self-trapped holes (a peroxide at charge +2) in amorphous In-Ga-Zn oxide (In:Ga:Zn = 3:1:2), on atoms within a few Å of an O site at the top of the valence band, originally bonded to Zn at 1.95 Å, Zn at 2.00 Å, In at 2.08 Å, Zn at 2.39 Å, Fermi level at the conduction band minimum, against the perfect film; DD-PBE0 (remark: a learned potential made the glass; not checked against measurements, and a related check on crystals missed; a single hole may be bound too weakly; one site in one model); charged-state formation energy (q = +1) 2.12 eV
cassiterite (SnO₂), Co at an interstitial site, under the most favourable growth conditions for the dopant, Δμ_Co = 0 eV relative to the elemental phase; r²SCAN with HSE06 band edges (remark: a lower state may be missing; an unsure finite-size correction; not checked against measurements); formation energy at the VBM for charge state +3 -4.81 eV; formation energy with the Fermi level at midgap -0.53 eV
O-deficient, Y-doped monoclinic ZrO₂ (P21/c), 6.25% of cation sites holding Y and 1.56% of O sites empty for charge neutrality, zero stress, one Zr₃₀Y₂O₆₃ special quasirandom structure (SQS); HSE06; average clamped static dielectric constant 19.0; ε∞ (mean) 4.43; lowest eigenvalue of the clamped static dielectric tensor 16.4; middle eigenvalue of the static dielectric tensor at fixed strain 19.4; highest principal static relative permittivity at constant strain 21.0
AlN(0001) with every outermost Al atom capped, 75% by NH₂ and 25% by NH₃, reaction Ru(cymene)(chd) → Ru(cymene)* + chd (Ru(cymene)(chd) = (1,3-cyclohexadiene)(p-cymene)ruthenium), in-plane cell area 1.00 nm²; optB88-vdW//r²SCAN+rVV10 (remark: not checked against measurements; crowded by its periodic images; the polar slab has an unscreened field); net reaction energy with reactants and products at infinite separation 1.67 eV
niobium nickel silicide (Nb₄NiSi) [P4/mcc], structure optimized with r2SCAN; r²SCAN with spin–orbit coupling + Boltzmann transport with a constant mean free path (remark: not checked against measurements); transverse ordinary magnetoresistance Δρ/ρ0 (three-axis mean, B × mean free path = 100 T·nm) 3.3 %; transverse ordinary magnetoresistance Δρ/ρ0 (three-axis mean, B × mean free path = 1000 T·nm) 74 %; three-axis-averaged longitudinal orbital magnetoresistance at Bλ = 100 T·nm 1.4 %; three-axis-averaged longitudinal orbital magnetoresistance at Bλ = 1000 T·nm 24 %
antifluorite Rh₂P, (001)-oriented single crystal, current direction [110], completely diffuse boundary scattering at the surfaces; r²SCAN + a Boltzmann size-effect model (remark: not checked against measurements; its bulk resistivity comes from a calculation that missed its lab check); 295 K resistivity of a 5 nm-thick film 13.6 μΩ-cm; 295 K resistivity of a 10 nm-thick film 8.96 μΩ-cm; 295 K resistivity of a 20 nm-thick film 6.41 μΩ-cm
non-crystalline Al₂O₃ with 7.2 surface OH groups per square nanometer, reaction OH* + MeSO3H → O3SMe* + H2O (MeSO3H = methanesulfonic acid), in-plane cell area 1.11 nm²; optB88-vdW//r²SCAN+rVV10 (remark: not checked against measurements; one patch of a glass that a learned potential made; the slab has a lower form); reaction energy to the adsorbed products, relative to the separated reactants -1.61 eV; net reaction energy with reactants and products at infinite separation -0.23 eV; desorption energy E_des of the gas-phase product 1.38 eV
strontium copper silicide (SrCu₂Si₂) [I4/mmm], grain-boundary-free, perfectly rough surfaces (p = 0), orientationally averaged; r²SCAN with spin–orbit coupling + a Boltzmann size-effect model (remark: not checked against measurements; its bulk resistivity comes from a calculation that missed its lab check); line resistivity at 295 K (5 nm CD, aspect ratio 1) 34.8 μΩ-cm; line resistivity at 295 K (10 nm CD, aspect ratio 1) 22.4 μΩ-cm; line resistivity at 295 K (20 nm CD, aspect ratio 1) 16.1 μΩ-cm; line resistivity at 295 K (50 nm CD, aspect ratio 1) 12.4 μΩ-cm
chd adsorbed on Si-terminated C49-TiSi2(021) (axes a < c < b), chd: 1,3-cyclohexadiene; RPBE//rev-vdW-DF2 (remark: the same calculation in rev-vdW-DF2 missed its lab check); Ead (negative = bound) 0.01 eV; energy of formation from CH₄(g) and H₂(g) 7.27 eV
rhombohedral AlF₃, Mo at an interstitial site; r2SCAN (remark: the spin is unsure; a lower state may be missing); number of unpaired electrons per defect of charge +4 2; number of unpaired electrons per defect of charge +3 3; number of unpaired electrons per defect of charge +2 2; number of unpaired electrons per defect of charge +1 1; number of unpaired electrons per defect of charge 0 2; number of unpaired electrons per defect of charge -1 1
the Σ51 (117)[1-10] symmetric tilt grain boundary in fluorite CoSi2; r²SCAN + Landauer transport (remark: this method missed its lab check on pure metals' clean boundaries; may depend on the cell's size); RA 1.96 fΩ m²; 1 − T̄ (T̄ = mean electron transmission probability) 60.9 %; area-normalized Landauer conductance 0.3112 ×10¹⁵ S/m²
CH₃CH(CH₃)NC(CH₃)O(ads) → CH₃C(CH₃)NC(CH₃)O(ads) + H(ads) on the Cu(111) surface; harmonic transition-state theory on RPBE//rev-vdW-DF2; lg(k_fwd/s⁻¹) at 200 °C 0.6; lg(k_fwd/s⁻¹) at 300 °C 2.9; lg(k_fwd/s⁻¹) at 400 °C 4.4; log10 kb (s⁻¹ per site, unit coverages) at 300 °C 12.0
Ag–Ta pair (neutral atoms, isolated), lowest state found, E(AB) − E(A) − E(B); scalar-relativistic r²SCAN (remark: not checked against measurements; lacks spin-orbit coupling, which matters here); V(r = 1.8 Å) 5.543 eV; V(r = 2 Å) 1.225 eV; V(r = 2.2 Å) -0.735 eV; V(r = 2.4 Å) -1.511 eV
oxygen vacancy near the a-HfO₂/a-InGaZnO₄ interface, 0.7 Å into the amorphous HfO2 from interface 2, total charge 0, reaction: the O vacancy + H2 → 2 H on its cations; r²SCAN + transition-state theory with a kT/h prefactor (remark: one path at one site in one model; a lower spin state wasn't relaxed; not checked against measurements); log10 of the ZPE-corrected reverse rate constant in s⁻¹ at 125 °C 2.4; log10 of the ZPE-corrected reverse rate constant in s⁻¹ at 400 °C 6.9
NH₂/NH-terminated β-Si₃N₄(0001) with 6.0 NH₂ nm⁻² and 6.0 NH nm⁻², C atom (in C9H24HfN3; bonded to 3 H and N; C-N 1.45 Å) of the adsorbed product of the step N-H* + Hf(NEtMe)4 → N-Hf(NEtMe)3* + HNEtMe, at a coverage of 0.67/nm²; r²SCAN+rVV10 (remark: the product may have lower forms); length of the shortest carbon–hydrogen bond 1.09 angstrom; longest C–H bond 1.10 angstrom; z − z(top heavy atom of the adsorbate-free surface) 2.9 angstrom
non-crystalline Ga-Zn oxide of metal composition Ga:Zn = 1:1, O atom (bonded to 4 Ga at 1.92 to 2.14 Å), quenched, defect-free, sample ID 2; LAK on r²SCAN geometries (remark: such values missed their lab check; a learned potential made the glass); oxygen-17 quadrupolar coupling C_Q 3.28 MHz
gas-phase dissociative ionization e⁻ + FeCpH → FeH + Cp⁺ + 2 e⁻; r²SCAN-D4//ωB97X-D3(BJ) (remark: not checked against measurements); 0 K thermochemical limit for the reaction 11.88 eV
rutile TiO2 with 1 Dy for Ti and 1 Ta for Ti in 8 formula units, lowest arrangement found, stress-free, space group Cm, the ideal rutile cell's axes a ≤ b, single domain at 0 K and fixed strain; LDA (remark: the same calculation in r2SCAN+rVV10 missed its lab check; the cell is polar, so this may be a frozen ferroelectric's response; its symmetry isn't settled; undoped rutile TiO2 comes out much too soft); effective dielectric constant along the b axis over a ±1 MV/cm field range 108; induced polarization ΔPb at 1 MV/cm (E ∥ b, polarity with the weaker response) 9.49 μC/cm2; energy stored per unit volume in a 1 MV/cm field along the stiffer of the ±b directions 4.59 J/cm³; induced polarization ΔP at E = 1 MV/cm in the more polarizable sense of b 9.54 μC/cm2; stored energy density at 1 MV/cm along the b axis for the softer field polarity 4.67 J/cm³
amorphous In-Ga-Zn oxide (In:Ga:Zn = 1:3:2), O atom (bonded to 1 In and 2 Ga; 2.88 Å from the defect) at interstitial H (charge -1; as H on metal; nearest metals Zn at 1.9 Å, In at 1.9 Å, Ga at 2.6 Å, In at 2.8 Å and Zn at 2.8 Å); r2SCAN (remark: not checked against measurements; a learned potential made the glass; usually not the lowest form at this charge; includes a lasting rearrangement of the glass; without the cell's charged background, about 0.2 eV higher per unit of positive charge; with the core hole its sign may differ); O 1s binding energy shift without final-state effects, relative to the O average in the defect-free film -0.10 eV; change in the atom's initial-state O 1s binding energy on introducing the defect 0.07 eV
TiNI₂* + H* → TiNI* + HI* on TiN(100) (N/Ti termination); harmonic transition-state theory on RPBE//rev-vdW-DF2 (remark: a lower minimum than the products' lies just after the saddle; only an estimate, as no saddle converged); log10 kb (s⁻¹ per site, unit coverages) at 300 °C 12.5
monolayer MoS₂ with 8.6 × 10¹⁴ cm⁻² of adsorbed hydrogen, reaction 1/2 H2(g) → H(surface), 1.40 nm² slab cell; HSE06//r²SCAN+rVV10 (remark: not checked against measurements; a rebuilt layer, which a real surface needn't reach); coverage-averaged reaction energy, 0 → this coverage 0.93 eV; mean energy change of the reaction on going from 5.7 nm⁻² to this coverage 0.03 eV
gas-phase dissociative electron attachment e⁻ + Bi(vinyl)3 → Bi(vinyl)2 + C2H3⁻; B2GP-PLYP-D3(BJ)//ωB97X-D3(BJ) (remark: not checked against measurements); 0 K thermochemical limit for the reaction 1.83 eV
non-crystalline SiOₓ of composition x = 1.5 (Si₄₄O₆₆ cell), reaction Si-Si + NH3 → Si-NH2 + H-Si of one molecule with one Si-Si bond, lowest value found among bonds of this type; r²SCAN+rVV10 (remark: barely checked against measurements; the glass is a bond-switching model; probably about 0.2 eV too low, to judge by coupled cluster on molecules); transition state energy ETS (referenced to the free gas and pristine glass) 0.92 eV
Al/Co-terminated CoAl(110) with adsorbed HF; rev-vdW-DF2 (remark: this method missed its lab check on binding energies); harmonic Gibbs free energy of adsorption at 10 Pa and 200 °C 0.68 eV; harmonic Gibbs free energy of adsorption at 10 Pa and 300 °C 0.86 eV; harmonic Gibbs free energy of adsorption at 10 Pa and 400 °C 1.05 eV